{"formula": "Ca₂B₂S₅", "sg": "C2/c, monoclinic", "xc": "HSE06", "E_form [eV per atom]": -1.27}
{"formula": "V₅Te₆(001) surface", "sg": "C2/m, monoclinic", "xc": "r²SCAN+rVV10", "work function Φ [eV]": 5.38}